Computed values

According to r2SCAN, Sr₂Y₂Si₂O (#139) has a solar absorptance αs (opaque) of 60 %, a VLT (10 nm film) of 38 %, a hyperbolic bandwidth of 0.00 eV and an average interband dielectric loss factor ε″ over the 800–2500 nm band of 11. At the r2SCAN level, CaIr₄In₂Sn₄ intermetallic (#121) shows a solar absorptance αs (opaque) of 54 %, a VLT (10 nm film) of 23 %, a hyperbolic bandwidth of 0.00 eV and an average interband dielectric loss factor ε″ over the 800–2500 nm band of 9.0. At the r2SCAN level, Ba3In2Sn4 (C2/m) shows a solar absorptance αs (opaque) of 49 %, a VLT (10 nm film) of 19 %, a hyperbolic bandwidth of 0.00 eV and an average interband dielectric loss factor ε″ over the 800–2500 nm band of 19. According to r2SCAN, NbCrRuZn intermetallic (#216) has a solar absorptance αs (opaque) of 42 %, a VLT (10 nm film) of 18 % and an average interband dielectric loss factor ε″ over the 800–2500 nm band of 28. According to r²SCAN+rVV10, Pb₂SbBr (#166) has a solar absorptance αs (opaque) of 50 %, a VLT (10 nm film) of 16 %, a hyperbolic bandwidth of 0.00 eV and an average interband dielectric loss factor ε″ over the 800–2500 nm band of 7.0. At the r2SCAN level, calcium gold zinc phosphide (Ca₃Au₂Zn₂P₄) (#164) shows a solar absorptance αs (opaque) of 65 %, a VLT (10 nm film) of 34 %, a hyperbolic bandwidth of 0.00 eV and an average interband dielectric loss factor ε″ over the 800–2500 nm band of 4.7. At the r2SCAN level, ScPt2B (P6222) shows a solar absorptance αs (opaque) of 49 %, a VLT (10 nm film) of 24 %, a hyperbolic bandwidth of 0.00 eV and an average interband dielectric loss factor ε″ over the 800–2500 nm band of 31. At the r2SCAN level, ThAs2 (Pnma) shows a solar absorptance αs (opaque) of 50 %, a VLT (10 nm film) of 17 %, a hyperbolic bandwidth of 0.00 eV and an average interband dielectric loss factor ε″ over the 800–2500 nm band of 14. At the r²SCAN+rVV10 level, CuInSe2 (P-4m2) shows a solar absorptance αs (opaque) of 72 %, a VLT (10 nm film) of 57 %, a hyperbolic bandwidth of 0.00 eV and an average interband dielectric loss factor ε″ over the 800–2500 nm band of 3.1. At the r2SCAN level, Ru₂NbIn intermetallic (#225) shows a solar absorptance αs (opaque) of 43 %, a VLT (10 nm film) of 11 % and an average interband dielectric loss factor ε″ over the 800–2500 nm band of 15. According to r2SCAN, TaVRuGa intermetallic (#216) has a solar absorptance αs (opaque) of 48 %, a VLT (10 nm film) of 13 % and an average interband dielectric loss factor ε″ over the 800–2500 nm band of 1.6. At the r2SCAN level, rock-salt SnS (#225) shows a solar absorptance αs (opaque) of 48 %, a VLT (10 nm film) of 14 % and an average interband dielectric loss factor ε″ over the 800–2500 nm band of 15.